Calculated properties

Calculations on Si: silicon with 1 B and 1 H added, and 3 Si removed, structure 939a76 with PBEsol yield an E − E_start of -1.61 eV.